EAM (force field) run on CoPtPdNi (Pm, #6), +1% biaxial strain in the (001) plane, other dimensions held finished: elastic strain energy = 3.476 meV/atom, mean biaxial stress (tension positive) = 4.240 GPa